Simulation summary

Cl-covered Si0.75Ge0.25(001)-2×1, strained to the lattice of Si (−1.0%), reaction SiH4(g) + Cl* → H* + SiH3Cl(g) (exchange with a surface group; the two bonds swap partners) at a surface Si atom, 2.36 nm² cell / r²SCAN+rVV10 (remark: not checked against measurements; one random arrangement of the alloy) / adsorption energy before reaction (negative if bound): -0.13 eV / reaction energy (from the separated reactants to the separated products): -0.02 eV / reaction energy (from the separated reactants to the adsorbed products, before desorption): 0.04 eV
clean TiN(100) surface, reaction [C4H10O3Si]H* + MoO2Cl2 → [C4H10O3Si]MoOCl2(OH)* at a full inhibitor layer of butyltrihydroxysilane (bound by Si(nBu)(OH)3 → SiC4H11O3* + ½ H2; 5.6 per nm²), less one molecule per cell,, A = 1.78 nm², P = 10 Pa / transition-state theory on r²SCAN+rVV10 (remark: not checked against measurements; from a constrained structure, not a true saddle; the product can fall back, so it assumes a further step that takes 1 s; the rate leaves out the wait in a deeper state, so may be far too fast; the top may be a constrained point on the way into the layer; with estimated vibrations) / log10 of the net rate per site in s⁻¹, ignoring competing reactions (250 °C): 3.5 / log10 of the net rate per site in s⁻¹, ignoring competing reactions (400 °C): 0.5 / log10 of the net rate per site in s⁻¹, ignoring competing reactions (550 °C): -2.2